{"formula": "yttrium scandium oxide (Y3ScO6)", "sg": "R-3", "xc": "r2SCAN+D3(BJ)", "remark": "without LO-TO splitting", "highest-frequency Γ mode without LO–TO splitting [cm-1]": 643}
{"formula": "B19 WIr", "case": "under biaxial strain of -2.25% in the (010) plane, other dimensions fixed", "xc": "SevenNet-0 (machine-learned potential)", "remark": "without LO-TO splitting", "highest-frequency Γ mode without LO–TO splitting [cm-1]": 180}
{"formula": "intermetallic Au4In7Sn", "sg": "P-43m", "xc": "HSE06", "remark": "without LO-TO splitting", "highest-frequency Γ mode without LO–TO splitting [cm-1]": 146}
{"formula": "Hg2SnGeP4", "sg": "I-4", "xc": "r2SCAN", "remark": "without LO-TO splitting", "highest-frequency Γ mode without LO–TO splitting [cm-1]": 363}
{"formula": "intermetallic AgCu2Al", "sg": "P4/mmm", "xc": "PBEsol", "remark": "without LO-TO splitting", "highest-frequency Γ mode without LO–TO splitting [cm-1]": 266}
{"formula": "Na2AgSb", "sg": "Cmcm", "xc": "PBEsol", "remark": "without LO-TO splitting", "highest-frequency Γ mode without LO–TO splitting [cm-1]": 210}
{"formula": "TaW2Nb", "sg": "C2/m", "xc": "HSE06", "remark": "without LO-TO splitting", "highest-frequency Γ mode without LO–TO splitting [cm-1]": 245}
{"formula": "CaCuBN", "sg": "P4/nmm", "xc": "PET-OMAD-S (machine-learned potential)", "remark": "without LO-TO splitting", "highest-frequency Γ mode without LO–TO splitting [cm-1]": 1339}